gas-phase dissociative ionization e⁻ + AlMe2(OiPr) → AlMe2⁺ + OiPr + 2 e⁻ by r2SCAN-D4//ωB97X-D3(BJ) (remark: not checked against measurements) → 0 K thermochemical threshold energy 11.06 eV